{"compound": "Cr2TaW", "space_group": "P4/mmm, tetragonal", "system": "neutral Ta monovacancy (V_Ta), 32-atom host supercell, chemical potentials taken from the elemental phases", "method": "GGA-PBEsol", "defect formation energy [eV]": 4.95}